With r²SCAN+U+rVV10, we obtain for CdNiO3 (R-3, #148) a bulk modulus B_0 of 181 GPa.
Calculations on K3LiFeH6 (R-3c, #167) with r²SCAN+rVV10 yield a bulk modulus B_0 of 31 GPa.
Calculations on Y2CF2 (P63mc) with r²SCAN yield a bulk modulus B_0 of 101 GPa.
With r²SCAN, we obtain for K4Pr2TeSe2S4 (P2, #3) a bulk modulus B_0 of 31 GPa.
With r²SCAN, we obtain for Ga3AlN4 (I-42m, #121) a bulk modulus B_0 of 200 GPa.
With GGA-PBEsol, we obtain for RaThHg2Pb2 (P-6m2, #187) a bulk modulus B_0 of 48 GPa.
Calculations on Zn4Sb3Te (I-42m) with r²SCAN+rVV10 yield a bulk modulus B_0 of 51 GPa.
With r²SCAN, we obtain for CuZn3InS5 (P1, #1) a bulk modulus B_0 of 76 GPa.
Calculations on La8GeSb5 (I-4, #82) with r²SCAN+rVV10 yield a bulk modulus B_0 of 58 GPa.
Calculations on VMn5Al2Si10 (P2) with r²SCAN yield a bulk modulus B_0 of 162 GPa.
With r²SCAN+D4, we obtain for Li2Ag4Te3 (P2/c) a bulk modulus B_0 of 43 GPa.
With r²SCAN, we obtain for HfTa9Nb2C6 (P31m, #157) a bulk modulus B_0 of 256 GPa.
With r²SCAN, we obtain for LuS2 (C2/m, #12) a bulk modulus B_0 of 44 GPa.
Calculations on DyCuIn (P-62m, #189) with r²SCAN yield a bulk modulus B_0 of 85 GPa.
Calculations on Nd2Te3 (Pnma) with r²SCAN+rVV10 yield a bulk modulus B_0 of 55 GPa.
With r²SCAN+rVV10, we obtain for SrSn2Sb2 (R-3m, #166) a bulk modulus B_0 of 41 GPa.